PBE+D3(BJ) gives a 2D sheet of Se4 Sn1 Ti1 in No. 12 (2-layer) an electronic density of states near the Fermi level (within about 0.2 eV) of 0.217 states/eV per atom. DFT (PBEsol) gives TiMo2WGe8 in Pm a calculated bandgap of 0.00 eV. r²SCAN+rVV10 predicts that As1 Ga1 Ni1 Pd1(100) in No. 31 (film thickness 7.0 Å) has an electronic density of states near the Fermi level (within about 0.2 eV) of 0.481 states/eV per atom. DFT (PBE) gives a Vac_{O}^{0} center (next to 1 Mn and 3 V) in Li2 Mn1 O8 V3 in No. 146 (28-atom simulation cell, with respect to the elemental phases) a formation energy E_f of 4.81 eV. DFT (LDA) predicts that Co1 Fe3 Ni1 Pt1 in No. 156 has a heat of formation of -0.01 eV atom⁻¹. Tersoff (force field) gives Ge1 Si3 in No. 5 a volume of 19.2 Å^3/atom. PBE+D3(BJ) predicts that As1 In6 P4 Sb1 in No. 5 has a heat of formation of -0.15 eV atom⁻¹. When Cr1 Cu1 Se2 (R3m) is measured, a = 3.676, c = 19.37 Å (rhombohedral). DFT (PBEsol) predicts that Cr1 Cu1 Se2 in No. 160 has an a-axis length of 3.683 Å, a unit cell dimension c of 18.83 Å, a crystal density of 6.159 g/cc, a ⟨d_NN⟩ of 2.388 Å and a minimum interatomic distance of 2.313 Å. DFT (PBEsol) gives a P_{C} center in Zr2AlC MAX phase in No. 194 (1 of 8 replaced) an a-axis length of 3.328 Å, a unit cell dimension c of 14.48 Å, a mean distance between the dopant and its 6 nearest neighbours of 2.435 Å and a ΔV/V (per-atom volumes) of 2.032 %. MACE-MPA-0 (machine-learned potential) predicts that Al1 Au1 Ga1 in No. 99 (remark: without LO-TO splitting) has an ω_max(Γ) of 297 cm^-1. DFT (PBE) gives a neutral Ge vacancy in a sheet of GeC (32-atom cell) a M_tot per cell of 4 Bohr magnetons and a largest on-site spin moment of 1.018 Bohr magnetons. As measured, CoSi (P213) has a work function of 4.87 eV (polycrystal). optB86b-vdW predicts that the (001) surface of B20 CoSi in P213 (11.1 Å film) has a work function φ of 4.71 eV. DFT (PBE) gives Nb1 Si4 Ti1 in No. 22 an electronic density of states near the Fermi level (within about 0.2 eV) of 0.261 states/eV per atom. r²SCAN+rVV10 predicts that Al6 Cu1 Ni2 Pt1(11-20) in No. 156 (film thickness 6.1 Å) (remark: doubtful) has an electronic density of states near the Fermi level (within about 0.2 eV) of 0.406 states/eV per atom. DFT (PBEsol) gives Au1 Cd1 Mg2 in No. 225 an a-axis length of 6.664 Å, a crystal density of 8.034 g/cc, a ⟨d_NN⟩ of 2.886 Å and a minimum interatomic distance of 2.886 Å. DFT (LDA) gives O6 Si2 Ti1 in No. 21 an a-axis length of 5.111 Å, a unit-cell parameter b of 9.349 Å and a unit cell dimension c of 5.784 Å.